## NaBa3RuO6 [R-3c], at 600 K
DFT (r2SCAN) results
a-axis phonon thermal conductivity κ_ph: 2.1 W/mK
LTC along the b-axis: 2.1 W/mK
κ_lat (c axis): 2.3 W/mK

## scheelite-type EuMoO₄, for T = 300 K
DFT (r2SCAN) results
lattice heat conductivity: 3.3 W/mK
lattice thermal conductivity κ_pure of isotopically pure material: 3.3 W/mK
lattice thermal conductivity of a polycrystal with 100 nm grains: 2.6 W/mK
thermal diffusivity of the lattice: 1.4 mm²/s
isochoric heat capacity per unit volume: 2.34 MJ/(m³ K)
heat-capacity-weighted anharmonic phonon linewidth as a percentage of frequency: 2.3

## LiCuO [I4/mmm], at 300 K
DFT (r2SCAN) results
lattice heat conductivity: 7.7 W/mK
lattice thermal conductivity κ_pure of isotopically pure material: 7.9 W/mK
lattice thermal conductivity of a polycrystal with 100 nm grains: 4.8 W/mK
thermal diffusivity of the lattice: 2.7 mm²/s
isochoric heat capacity per unit volume: 2.86 MJ/(m³ K)
heat-capacity-weighted anharmonic phonon linewidth as a percentage of frequency: 2.2

## Sr₃Ga₂N₄ [Pnna, #52], for T = 600 K
DFT (r2SCAN) results
lattice heat conductivity: 1.6 W/mK
lattice thermal conductivity κ_pure of isotopically pure material: 1.6 W/mK
lattice thermal conductivity of a polycrystal with 100 nm grains: 1.5 W/mK
thermal diffusivity of the lattice: 0.66 mm²/s
isochoric heat capacity per unit volume: 2.44 MJ/(m³ K)
heat-capacity-weighted anharmonic phonon linewidth as a percentage of frequency: 5.3